r²SCAN gives CaPt5Sb (R-3) a permittivity at 633 nm (ε1) of -1.7 and a permittivity at 633 nm (ε2) of 26.